| formula | symmetry | case | method | remark | result |
|---|---|---|---|---|---|
| Sn-doped cubic BN (F-43m) with 6.25% of the B sites substituted (5.3×10²¹ cm⁻³) | - | periodic neutral impurities, r2SCAN lattice of the undoped host, spin-orbit coupling neglected | TASK on r2SCAN geometries | not checked against measurements | fraction of spectral weight remaining in the unfolded band at the Fermi surface (FS) 69 %; Sn-projected weight of the band at E_F 19 %; projected weight of the undoped band on the atom to be replaced, at the Fermi surface 4.1 % |
| wurtzite GaN | P63mc | Mn on Ga's site next to Sn on Ga's site, in its lowest form at each charge | DD-r2SCAN | not checked against measurements | relaxation volume at charge +1, Fermi level at the top of the valence band 8.2 Å^3; relaxation volume in charge state +1 with the Fermi level at the conduction band minimum 14.2 Å^3; ∂E^f/∂ε_biax, (001) plane, tensile ε > 0, q = +1, E_F = VBM -243 meV/%; minimum ∂E_form/∂ε over orientations, uniaxial tension along [100] with lateral relaxation, charge state +1, Fermi level at E_v -106 meV/%; formation energy change per unit tensile strain under [100] uniaxial stress, highest value over orientations, q = +1, E_F at the valence band maximum -67 meV/% |
| first intermediate in the aqueous cleavage of the Si-H bond of SiH2(OH)-H by OH⁻ | - | 3 further explicit waters, etchant at 1 mol/L, associative path; at this point: adduct | ωB97M-V/SMD//B3LYP-D4 | - | Wiberg bond order (WBO) of the silicon–hydrogen bond to the leaving group 0.87; IAO charge on the central Si atom 1.02 e; net atomic charge of the leaving H from IAO population analysis -0.24 e |
| vacancy-compensated Sc-doped ZrO2 (monoclinic, P21/c) with 12.5% Sc on cation sites and 3.12% vacancies on O sites | - | film constrained in plane to the (001) net of the polar phase, biaxially strained by 0%, own lowest-energy orientation, alloy modeled by one Zr28Sc4O62 SQS | r2SCAN+rVV10 | - | mean Sc charge state from Bader partitioning, positive for electron loss 2.11 e; mean Zr charge state from Bader partitioning, positive for electron loss 2.67 e; mean O charge state from Bader partitioning, positive for electron loss -1.34 e |
| bare (0001)-oriented Ru | - | band of the antisymmetric C-H stretch of CH3 bonded to O (2 modes per cell) at the reacting site before the step OMe* → H2C=O* + H* (earlier: OMe is adsorbed alone), slab model with a cell area of 1.0 nm² | rev-vdW-DF2 | such values missed their lab check in r2SCAN+rVV10 | intensity-weighted ⟨ν̃_harm⟩ 3012 1/cm |
| α-cristobalite SiO2(101) with 4.9 Q³ silanols/nm² | - | Hf atom (in C8H19HfN2O2; bonded to 2 N and 2 O, and to 2 O of the surface) of the adsorbed product of the step O-Hf(NEtMe)3* + AcOH → O-Hf(NEtMe)2(OAc)* + HNEtMe (earlier: Hf(NEtMe)4 binds at O-H and loses NEtMe as HNEtMe), coverage = 0.61/nm2 | PBEsol ΔSCF on r2SCAN+rVV10 geometries | not checked against measurements; the product may have lower forms; less sure for a transition metal in a compound | Hf 4f7/2 core-level shift with respect to Hf bound to 4 N in gas-phase TEMAH 0.92 eV |
| amorphous In-Ga-O with In:Ga = 2:1 | - | O atom (bonded to 3 In and 1 Ga at 1.92 to 2.29 Å), quenched structure 5, no defects | HSE06 on r2SCAN geometries | such values missed their lab check; a learned potential made the glass | ¹⁷O quadrupole coupling C_Q (eQV_zz/h) -3.05 MHz |
| amorphous HfO2 surface at a coverage of 6.7 F atoms per nm² | - | surface O atom (bonded to Hf, and to Mo of the adsorbate; 2.5 Å below the adsorbate-free surface's top heavy atom) beside intact adsorbed MoF6, coverage = 0.84/nm2 | r2SCAN on r2SCAN+rVV10 geometries | one small patch, and a learned potential made the glass; the surface is metastable, as it has a lower form; a bond of the surface opens; less sure, as electrons probably drifted into a level that the hole pulls down | Bader charge on core-ionised O, counting the hole's positive charge -0.64 e |
| p(2×2)-O/Ir(111) (0.25 ML, fcc hollow) | - | Ti atom (bonded to 4 I, and to O and 2 Ir of the surface) of intact adsorbed TiI4, coverage = 0.98/nm2 | r2SCAN ΔSCF on r2SCAN+rVV10 geometries | its lab check passed, but had no case like this; its calibration, in a metal, may not carry over; at best metastable, as a reacted form is lower; a bond of the surface opens; less sure for a transition metal in a compound | Ti 2p3/2 core-level binding energy relative to E_F (calibrated against one experimental peak) 454.79 eV |
| H-saturated Si(111) (one H per surface Si) after addition of 6.9 H/nm² | - | recoil ejection of H from the surface, momentum imparted along the outward normal to the topmost atom, H, held to the surface by 1 H-Si bond, 1.15 nm² surface cell at 0 K | HSE06 on r2SCAN geometries | the same calculation in r2SCAN missed its lab check on differences between elements' cohesive energies | unrelaxed removal energy of neutral H (all atoms fixed) 3.81 eV |
| In at a Σ3(110) twist GB in bcc Mo | - | one segregated atom for every 0.84 nm² of boundary | RPBE | the same calculation in r2SCAN missed its lab check | energy change on moving the solute from a substitutional site in bulk Mo to the most stable segregation site -0.11 eV |
| zinc-blende GaP | F-43m, #216 | gallium-site magnesium paired with gallium-site zinc (Mg_Ga–Zn_Ga), charge -1, spin 1/2, about Cs symmetry, nucleus: Mg with 4 P at 2.45 to 2.52 Å, part of the defect, 2.52 Å from the atom with the most spin | r2SCAN on HSE06 geometries | probably depends on the cell's size | e²qQ/h for ²⁵Mg 4.21 MHz; spin-up minus spin-down electron count in the atom's Voronoi cell 0.034 electrons |
| C on O's site with added H near the interface of amorphous SiO2 on β-Ga2O3(-201) | - | 3.2 Å into β-Ga2O3 from interface 1 | r2SCAN | one site in one model; a metastable level in HSE06; the same calculation in HSE06 missed its lab check | ε(+2/+1) − E_VBM(β-Ga2O3) 1.16 eV; ε(+1/0) − E_VBM(β-Ga2O3) 1.69 eV |
| solid Mn(C14H23)2 (C14H23 has SMILES CC(C)c1cc(C(C)C)c(C(C)C)[cH-]1) | - | molecular solid, P-1, 1 f.u. per primitive cell | PBE0-D4//rev-vdW-DF2 | the same calculation in rev-vdW-DF2 missed its lab check on differences between like compounds | heat of sublimation at 298 K 114.2 kJ/mol |
| MoCl5 on clean β-Ga2O3(010) | - | coverage 0.73 per nm², reacted: split into MoCl3 (on O) and 2 × Cl (on Ga), 2 Mo-Cl bonds opened | RPBE-D3//r2SCAN+rVV10 | not checked against measurements; the surface is metastable, as it has a lower form; other products may be lower | ΔE_ads, reactive, from the gas phase (exothermic < 0) -4.66 eV |
| InGaZnO4 | P2/m, #10 | gallium-site silicon paired with a vacancy on the indium sublattice (Si_Ga–V_In), ordered cations, on the In site with 6 O neighbours (mean 2.19 Å), spin 1 μB at q = +1 and 2 μB at q = 0, metastable configuration at q = +1 and 0 | HISS + one-dimensional multiphonon theory with HSE06 coupling | the same atoms are lower as another defect; may be a broken-symmetry spin state; one charge is never the lowest (negative U); from an extrapolated curve; such values missed their lab check badly, and real capture can be far faster | hole-capture cross section of the 0 charge state at 300 K, direct multiphonon process 7e-16 cm² |
| surface reaction SiHCl3(ad) → SiCl3(ad) + H(ad) on the Si termination of C54-TiSi2(111) in the presence of 8.8 preadsorbed Br atoms per nm² | - | periodic surface cell of 1.36 square nanometres | r2SCAN+rVV10//rev-vdW-DF2 | the same calculation in rev-vdW-DF2 missed its lab check on clean surfaces' barriers; the layer has a lower arrangement that the search missed; the surface itself rearranges; the search may have missed a lower arrangement of the layer; may include a further rebuilding of the surface; the layer is metastable | E_TS relative to the gas-phase reactant 1.48 eV |
| amorphous Ga-Zn oxide (Ga:Zn = 1:1) | - | O atom (bonded to 2 Ga and 1 Zn; 2.76 Å from the defect) at interstitial H (charge -1; as H on metal; nearest metals Ga at 1.6 Å, Zn at 1.7 Å, Zn at 2.7 Å, Ga at 2.7 Å and Ga at 3.2 Å) | r2SCAN | not checked against measurements; a learned potential made the glass; usually not the lowest form at this charge; includes a lasting rearrangement of the glass; without the cell's charged background, about 0.2 eV higher per unit of positive charge; with the core hole its sign may differ | initial-state chemical shift of the O 1s binding energy from its mean in the defect-free film 0.22 eV; ΔE_B(O 1s, initial state) with respect to the same site in the defect-free cell -0.16 eV |
| Al4Sb3As | P-43m, #215 | aluminum-site rhodium (Rh_Al), atomically ordered alloy | HSE06 | a lower state may be missing | highest stable defect charge state 1 e |
| MgZnO2 (Pmc2₁) containing 6.6×10²⁰ cm⁻³ F dopants on O sites (F occupancy of 1.56% of the O sites) | - | ordered alloy, periodic array of neutral dopants, site beside 2 Mg and 2 Zn, at the undoped r2SCAN lattice, site symmetry m, no spin-orbit coupling | TASK on r2SCAN geometries | the same calculation in HSE06 missed its lab check; another form is close in energy, and other methods may prefer it | calculated ΔE_g (undoped host, same electron density, jellium background) -0.048 eV; optical bandgap increase of the undoped host with as many excess electrons in a homogeneous neutralizing background 0.652 eV; optical effective mass of the undoped host with the same number of electrons added in a jellium background 0.456 mₑ; unscreened plasma energy ħω_p of the undoped host at the same electron density in jellium 1.41 eV |
| m-ZrO2 | - | oxygen-site chlorine paired with oxygen-site nitrogen (Cl_O–N_O), charge +3, spin 1/2, on the O site with 3 Zr at a mean 2.09 Å and the O site with 3 Zr at a mean 2.09 Å, about C1 symmetry, nucleus: Zr with 7 O at 2.03 to 2.28 Å, 3.1 Å from the atom with the most spin | HSE06 | the isotropic part lacks core polarization | ⁹¹Zr anisotropic hyperfine coupling constant b (A∥ = a + 2b) -3.00 MHz |
| gas-phase dissociative ionization e⁻ + Mo(NtBu)2(NMe2) → Mo(NtBu)2 + NMe2⁺ (rearranged) + 2 e⁻ | - | - | PBE0-D3(BJ)//ωB97X-D3(BJ) | not checked against measurements; a ground state's spin is unsure | reaction threshold energy from thermochemistry at 0 K 9.43 eV |
| amorphous indium gallium zinc oxide with an atomic ratio of In:Ga:Zn = 2:3:1 | - | O atom (neighbours Ga at 1.94 Å (which has 5 O), In at 2.07 Å (6 O), In at 2.16 Å (6 O); 3.02 Å from the defect) at interstitial H (charge -1; as H on metal; nearest metals In at 1.8 Å, Ga at 1.9 Å, In at 2.5 Å, Zn at 2.6 Å and In at 3.2 Å) | r2SCAN | not checked against measurements; a learned potential made the glass; usually not the lowest form at this charge; without the cell's charged background, about 0.2 eV higher per unit of positive charge; with the core hole its sign may differ | initial-state chemical shift of the O 1s binding energy from its mean in the defect-free film -0.51 eV; ΔE_B(O 1s, initial state) with respect to the same site in the defect-free cell -0.72 eV |
| amorphous In-Zn oxide (In:Zn = 1:1) | - | O atom (bonded to 2 In and 2 Zn; 3.05 Å from the defect) at interstitial H (charge +1; as a hydroxyl; nearest metals In at 2.6 Å, In at 2.7 Å, In at 2.7 Å, In at 2.8 Å and In at 2.9 Å) | r2SCAN | not checked against measurements; a learned potential made the glass; without the cell's charged background, about 0.2 eV higher per unit of positive charge; with the core hole its sign may differ | initial-state chemical shift of the O 1s binding energy from its mean in the defect-free film 0.26 eV; ΔE_B(O 1s, initial state) with respect to the same site in the defect-free cell 0.06 eV |